Simulation summary

## 2H-MoTe2 (P63/mmc), interstitial Co
r2SCAN+rVV10 results
remark: this charge state isn't settled
Bader charge of the Co atom in charge state +1: -0.03 e

## (110) surface of CoF2, top Co atom (originally bonded to 5 F) carrying 1 Cl (the surface has 1 F fewer), 1.25 nm² cell
r2SCAN+rVV10 results
Bader charge on Co: 1.48 e
distance the Co atom is displaced outwards: 0.07 angstrom
shortest Co–surface bond length: 2.01 angstrom
number of surface bonds retained by the Co atom: 5